Fe₃Ir₃Co₈ (space group Cmmm, orthorhombic), +1.5% axial strain in the [010] direction; GGA-PBEsol; volume: 11.5 Å³/atom